According to r²SCAN+rVV10, chalcopyrite lithium aluminum telluride has a D$_{calc}$ of 4.05 g/cm³, a decomposition energy (negative if stable) of -56 meV/atom and an atomisation energy per atom of 3.42 eV per atom.

At the DD-r²SCANH with spin-orbit coupling level, CdZn$_2$O$_3$ (Cmc2$_1$) shows a DD-r²SCANH direct–fundamental gap difference E$_g$,dir − E$_g$ of 0.00 eV.

At the an independent-particle absorption spectrum (r²SCAN, shifted to HSE06's gap) level, Mg$_4$CdTe$_5$ (I$\bar{4}$) (gap: HSE06, wavelength: 589, thickness: 500) shows a calculated energy of the absorption threshold above the fundamental gap of 0.03 eV, an index of refraction n for 589 nm light of 2.50 and a Δn(589 nm) of 0.000.

At the r²SCAN+rVV10 level, Cu$_5$S$_4$ (I$\bar{4}$2m) shows an elongation of the crystal's equilibrium form of 1, a flatness of the equilibrium crystal habit of 1.04, a relative area of the most exposed facet family in the Wulff construction of 45 %, an area-averaged γ of the equilibrium crystal shape (ECS) of 0.699 J/m², a 5 nm particle formation energy of -0.181 eV per atom and a sphericity Ψ of the equilibrium particle shape of 0.95.

According to HSE06+D3, GeSiSe3 (P21/c) has a calculated smallest direct gap of 1.74 eV, a calculated energy gap including spin-orbit interaction of 1.50 eV, a D$_{calc}$ of 4.64 g/cm³ and a decomposition energy (negative if stable) of 122 meV/atom.

At the DFT-r2SCAN level, beta-strontium bromide (Fm$\bar{3}$m) shows a net spin moment of 0.0 μ_B/atom.

According to DFT-r2SCAN, Hf$_2$Ti$_3$C$_4$ (C2/m) has a G-modulus of 154 GPa and a Young's modulus (Y) of 369 GPa.

According to DFT-r2SCAN, a NdAg₆Zn₆(013) slab (Immm) has a surface energy per unit area of 1.1 J/m².